| compound | space group | system | method | result |
|---|---|---|---|---|
| Ta2V3Ru | P63/mmc | - | r²SCAN+rVV10 | mean surface energy of the equilibrium shape 3.40 J/m²; share of the equilibrium shape on its main form of face 23 %; flatness of the equilibrium shape 1; elongation of the equilibrium shape 1.04; sphericity of the equilibrium shape 0.98; formation energy of a 5 nm particle 0.092 eV per atom |
| Ca₂Pd₃Cu | R3̄m, rhombohedral | (0001) slab | r²SCAN+rVV10 | work function 2.9 eV |